Compound & Symmetry & Case & Functional & Remark & Result \\
\hline
the gas-phase dissociation CuCl(C2Me2)⁺ → CuCl + MeC≡CMe⁺ & - & C2Me2: 2-butyne & ωB97M-V//ωB97X-D3(BJ) & not checked against measurements; the double hybrid and the other functionals disagree & energy change on dissociation at 0 K 2.02 eV \\
neutral Ge–Si bond hydrolysis in GeHF₂–SiH₃ (SiGe cluster model) in water & - & alternative associative route rather than the lowest found, in neat water with 3 additional explicit waters & LC-ωPBE-D3(BJ)/SMD//B3LYP-D4 & this method missed its lab check; rough, as a constrained structure stands in for a saddle; ωB97M-V's barriers for Ge and SiGe are far above those from measured etch rates & free energy of activation ΔG_act (25 °C, max. rise from reactants or any prior minimum) 185.4 kJ/mol \\
the aqueous equilibrium [WO2(C6H6O7)(OH)]⁻ ⇌ [WO2(C6H5O7)(OH)]²⁻ + H⁺ & - & ligand, in any protonation state: citrate & ωB97M-V/SMD//B3LYP-D4 with no outer waters and a literature proton hydration energy & this method missed its lab check; the method's mean absolute error on like measurements is 4.1 log units & pKa value at 25 °C -1.2; ΔrG° at 25 °C -6.8 kJ/mol \\
coherent rutile TiO₂/SnO₂ multilayer with periodic (001) stacking & - & 3 and 1 cation planes in turn, stress-free, space group Imma, the ideal rutile cell's axes a ≤ b & PBEsol on r2SCAN+rVV10 geometries & not checked against measurements & mean Born effective charge Z*aa of O -2.78 e; mean Born effective charge Z*bb of O -2.78 e; mean O Born charge Z* parallel to the c axis -3.29 e \\
the aqueous cleavage of the Si-N bond of Si(NH2)2-NH in the ring Si(NH2)2NH(SiH2NH)2 (a cluster model of silicon nitride) by acid hydrolysis with H3O⁺ & - & 3 further explicit waters, etchant at 1 mol/L, associative path & ωB97M-V/C-PCM//B3LYP-D4 & this method missed its lab check; probably overstates the barrier, as another protonated group would leave first; another path, with a much lower barrier, may be taken instead; ωB97M-V's Si-N barriers are far below those from measured etch rates & free energy of activation ΔG_act (25 °C, max. rise from reactants or any prior minimum) 67.8 kJ/mol; common logarithm of the transition-state theory (TST) rate per bond per second in 1 molar etchant at 25 °C 0.9 \\
SiCl₃N(C(CH₃)(NCH(CH₃)₂))(CH(CH₃)₂)* on CoSi₂(111) (Si termination) & - & - & optB88-vdW//rev-vdW-DF2 & the same calculation in rev-vdW-DF2 missed its lab check on binding energies; a lower, chelated state may have been missed & ΔG of adsorption at 200 °C and a pressure of 10 Pa, harmonic adsorbate model 0.78 eV; ΔG of adsorption at 300 °C and a pressure of 10 Pa, harmonic adsorbate model 1.07 eV; ΔG of adsorption at 400 °C and a pressure of 10 Pa, harmonic adsorbate model 1.35 eV \\
pristine RuAl(110) & - & F atom (in F5Mo; bonded to Mo) of reacted MoF6 (split into F5Mo (on Al and Ru) and F (on Al and Ru)), surface coverage 1.00 nm⁻² & r2SCAN on r2SCAN+rVV10 geometries & other products may be lower & initial-state Bader charge of F (no core hole) -0.59 e; QTAIM charge of F in the presence of the core hole, including the hole's charge 0.02 e; ΔN_Bader of the adsorbate (core-hole state minus ground state, overestimates charge transfer) 0.75 \\
Mg-for-Mo substitution in a freestanding 2H-phase MoS₂ monolayer & - & - & hybrid DFT (HSE06) & such sites, shapes and spins missed their lab check & net spin magnetic moment (q = +1) 1 μB; d_min(Mg–S) in charge state +1 2.51 angstrom; QB(Mg) at q = +1 1.67 e; d_min(Mg–S) in charge state 0 2.49 angstrom; QB(Mg) at q = 0 1.68 e; d_min(Mg–S) in charge state -1 2.50 angstrom \\
AlSb & F-43m, no. 216 & germanium on the antimony site, charge -1, defect conc. 1E20 cm-3, w/o free-carrier scattering & PBEsol (partly with r2SCAN force constants) + T-matrix and Boltzmann transport & the same calculation in r2SCAN missed its lab check on dopants that give free carriers; the defect's scattering is probably a little low & lattice thermal conductivity κL at 300 K for a boundary mean free path of 20 nm 4.48 W/m-K; lattice thermal conductivity κL at 300 K for a boundary mean free path of 100 nm 10.2 W/m-K; lattice thermal conductivity κL at 300 K for a boundary mean free path of 1000 nm 20.4 W/m-K \\
amorphous indium zinc oxide (2:1 In:Zn) with one O replaced by N & - & O site with Zn–O = 2.09 Å and In–O = 2.15, 2.17, 2.21 Å before defect formation & hybrid DFT (HSE06) & a learned potential made the glass; not checked against measurements, and a related check on crystals missed; a single hole may be bound too weakly; one site in one model & correlation energy U -0.38 eV \\
coherent rutile TiO₂/ZrO₂ multilayer with periodic (100) stacking & - & 2 and 2 cation planes in turn, stress-free, space group Pc, the ideal rutile cell's axes, single domain at 0 K and fixed strain & r2SCAN+rVV10 with PBEsol's Born charges and ε∞ & this method missed its lab check; the cell is polar, so this may be a frozen ferroelectric's response; undoped rutile TiO2 comes out much too soft & dielectric constant κ normal to the layers, averaged over the field range ±1 MV/cm 43.8; electric-field-induced polarisation along the stacking direction at 1 MV/cm 3.79 μC/cm²; energy storage density at 1 MV/cm perpendicular to the layers 1.88 J/cm³ \\
CNC(CH3)NCO adsorbed on Ir(111) & - & - & rev-vdW-DF2 & - & sum of net atomic Bader charges over the adsorbate -0.63 e; work function shift on adsorption at 1 adsorbate per 1.03 nm² -0.35 eV; highest harmonic wavenumber of the adsorbate 3072 cm⁻¹ \\
dissociative electron attachment to gas-phase SbH₂(NCO) producing SbH₂⁻ and NCO & - & - & CCSD(T)//ωB97X-D3(BJ) & not checked against measurements & thermochemical onset at 0 K 1.87 eV \\
monoclinic HfO₂ & P2₁/c, no. 14 & carbon on the oxygen site, O sublattice position coordinated by 3 Hf atoms, mean separation 2.08 Å, total spin magnetization 0 μB (charge state +6), 1 μB (charge state +5) & DFT (r2SCAN) & it has rearranged away from the named sites; one charge is never the lowest (negative U); an unsure charge correction; the host also self-traps holes; such barriers missed their lab check, and real ones can be far lower & ΔEb for hole capture, q = +5 (classical, from potential energy curves along the configuration coordinate) 0.00 eV; non-radiative hole-capture barrier by Marcus theory, starting from charge state +5 0.00 eV \\
amorphous InGaZnO4 & - & O atom (bonded to 1 In and 2 Ga; 3.42 Å from the defect) at interstitial H (charge +1; as a hydroxyl; nearest metals Ga at 2.5 Å, In at 2.6 Å, In at 2.8 Å, Zn at 2.8 Å and Ga at 2.8 Å) & LAK on r2SCAN geometries & such values missed their lab check; a learned potential made the glass; the sign means little, as η is near 1 & ¹⁷O quadrupolar coupling constant C_Q -3.57 MHz \\
reaction cyclo[C(C)CHCHCHCH]* → CHCHCHC(C)CH* on Ni-terminated δ-Ni2Si(100) (axes b < a < c) & - & - & optB88-vdW//rev-vdW-DF2 & not checked against measurements & reaction energy relative to isolated adsorbed species, without coadsorbate interactions 0.65 eV \\